Simulation summary

compound	space group	functional	density of states within about 0.2 eV of the Fermi level [states/eV per atom]	mean Fermi velocity [10⁵ m/s]	Drude plasma energy (mean over directions) [eV]	Drude plasma energy (in the basal plane) [eV]	Drude plasma energy (along c) [eV]	resistivity times mean free path, ρλ (mean over directions) [10⁻¹⁶ Ω m²]
SrN2	I4/mmm	r²SCAN	0.496	5.251	5.097	4.247	6.469	11.09